{"formula": "(001)-oriented CoPdP surface", "sg": "P4/nmm", "case": "Pd-terminated, with P beneath", "xc": "r2SCAN", "direction-averaged surface stress (tensile positive) [N/m]": 2.8}
{"formula": "Ag2CdSiSe3S", "sg": "Cm", "case": "V_Se defect, Wyckoff position 2a (0.67, 0, 0.24)", "xc": "r2SCAN+rVV10 with HSE06 band edges", "number of unpaired spins in charge state +2": 0.00, "number of unpaired spins in charge state 0": 0.00, "number of unpaired spins in charge state -1": 1, "number of unpaired spins in charge state -2": 0.00}
{"formula": "C18H10FeN6Pd", "sg": "Pnnm", "xc": "HSE06", "theoretical electronic band gap of a single layer [eV]": 3.19}
{"formula": "(101)-oriented Fe2Pd3Au surface", "sg": "P4/mmm", "case": "FePd-terminated, with PdAu beneath", "xc": "r2SCAN", "surface formation energy [J/m2]": 1.65}
{"formula": "(10-11)-oriented Ba4RhO6 surface", "sg": "R-3c", "case": "O-terminated, with 2 Ba beneath, from the bulk band edges", "xc": "r2SCAN", "conduction band minimum below the vacuum level [eV]": 2.00}
{"formula": "(001)-oriented CaFe2P2 surface", "sg": "I4/mmm", "case": "terminated by a half-occupied layer of Ca, with P beneath", "xc": "r2SCAN", "surface formation energy [J/m2]": 0.81}
{"formula": "(010)-oriented Zr2WO4(PO4)2 surface", "sg": "Pbcn", "case": "terminated by 2 O, with 2 O (out of WO2), W (out of WO2) and 2 P beneath", "xc": "r2SCAN", "perpendicular relaxation of the outermost oxygen atoms away from the slab's central plane [Å]": -0.03}
{"formula": "CsAg5Te3", "sg": "P4_2/mnm", "case": "substitutional Nd impurity at the Ag site, site 4g at 0.18 0.82 0, in the growth that favours it most", "xc": "r2SCAN+rVV10 with HSE06 band edges", "remark": "further charges may be stable", "formation energy (charge +2, Fermi level at VBM) [eV]": 1.05, "formation energy (charge +1, Fermi level at VBM) [eV]": 1.53, "formation energy (charge 0, Fermi level at VBM) [eV]": 2.04}
{"formula": "(101)-oriented scheelite-type AgTcO4 surface", "case": "Ag-terminated, with O beneath", "xc": "r2SCAN", "direction-averaged surface stress (tensile positive) [N/m]": 0.2}
{"formula": "Mg0.625Cu0.375WO4", "sg": "P2/c", "case": "random substitutional alloy", "xc": "r2SCAN", "average sphere-integrated spin moment magnitude per Cu atom [μ_B]": 0.70}
{"formula": "(010)-oriented CeNiAl4 surface", "sg": "Cmcm", "case": "Al-terminated, with Ce beneath", "xc": "r2SCAN", "work function φ [eV]": 3.80}
{"formula": "AgMgAlF6", "sg": "P-31c", "case": "(10-12) surface, ending in 3 F over F", "xc": "r2SCAN", "occupied surface-state energy relative to the VBM [eV]": 0.19, "direction-averaged surface stress (tensile positive) [N/m]": 0.5}
{"formula": "CsCl-type RhIn", "case": "V_In[0] defect, In-rich limit", "xc": "r2SCAN", "formation energy E_f [eV]": 1.60}
{"formula": "(001)-oriented CuNbO3 surface", "sg": "C2/m", "case": "terminated by a half-occupied layer of Cu, with O beneath", "xc": "r2SCAN", "perpendicular relaxation of the outermost copper atoms away from the slab's central plane [Å]": -0.64}
{"formula": "InAlP2", "sg": "P-4m2", "case": "V_P defect", "xc": "r2SCAN with HSE06 band edges", "trap level Et − Ev (+/3+) [eV]": 0.04, "trap depth Ec − Et (+/3+) [eV]": 2.23, "trap level Et − Ev (0/+) [eV]": 1.47, "trap depth Ec − Et (0/+) [eV]": 0.80, "trap level Et − Ev (-/0) [eV]": 1.84, "trap depth Ec − Et (-/0) [eV]": 0.43}
{"formula": "(11-20)-oriented CdIn4P4S surface", "sg": "R3m", "case": "CdIn4P4S-terminated, with CdIn4P4S beneath, from the bulk band edges", "xc": "HSE06", "IP [eV]": 5.57}